Calculations on the gas-phase protolysis Cu(iPr-amd) + HI → CuI + HiPr-amd (HiPr-amd: N,N'-diisopropylacetamidine, iPr-amd: N,N'-diisopropylacetamidinate) with ωB97X-D3(BJ) yield a length of the new copper–iodine bond in the first reaction product of 2.37 angstrom, a Cu-I Mayer BO (bond formed, product 1) of 1.04, a Hirshfeld stockholder charge on the first product's copper atom of 0.36 e, an interatomic distance R(H-N) of the newly created bond in the second product of 1.01 angstrom and a Mayer bond order (MBO) of the newly formed H–N bond in the second product of 0.98.
With ωB97X-D3(BJ), we obtain for the gas-phase ligand exchange CuCl + AlI3 → CuI + AlClI2 a length of the new copper–iodine bond in the first reaction product of 2.37 angstrom, a Cu-I Mayer BO (bond formed, product 1) of 1.04 and a Hirshfeld stockholder charge on the first product's copper atom of 0.36 e.
With ωB97X-D3(BJ), we obtain for the reactant complex of the gas-phase abstraction CuI + CH3 → Cu + CH3I (spin multiplicity 2) a length of the Cu–I bond that is cleaved in the reaction of 2.40 angstrom, a Mayer bond order of the reaction's scissile Cu–I bond of 1.06, a C-I bond distance (bond that forms during the reaction) of 4.07 angstrom and a carbon-iodine bond order from Mayer analysis for the bond that the reaction forms of 0.07.
With ωB97X-D3(BJ), we obtain for the vapor-phase ligand metathesis of CuI with AlCl₃ giving CuCl and AlCl₂I a Cu–I interatomic distance for the bond that reacts in the first reactant of 2.37 angstrom, a Mayer bond order (MBO) of the reactive Cu–I bond in the first reactant of 1.04, a Cu partial charge in the first reactant (Hirshfeld scheme) of 0.36 e, an Al–Cl bond length (reacting bond, second reactant) of 2.07 angstrom, an Al–Cl Mayer bond order in the second reactant (reacting bond) of 1.27 and a Hirshfeld charge on Al in the second reactant of 0.54 e.